Computed values

compound  case  method  remark  largest harmonic wavenumber of the guest species with the host immobilized [cm^-1]  guest harm. vib. freq. (2nd highest, glass fixed) [cm^-1]  3rd highest harmonic eigenfrequency of the guest with the glass immobilised [cm^-1]  ω_harm of the guest (4th highest mode, fixed host) [cm^-1]  ω_harm of the guest (5th highest mode, fixed host) [cm^-1]  ω_harm of the guest (6th highest mode, fixed host) [cm^-1]
organosilicate glass (SiCOH) with CH3/Si = 1/3 (Si₃₀C₁₀O₅₅H₃₀ model)  one HF molecule, at one cell's lowest site, centred 2.45 Å from the nearest atom of the undisturbed glass, closest contact H to O 1.64 Å, at rest  r²SCAN+rVV10  the glass is a bond-switching model  3500  790  680  210  90  50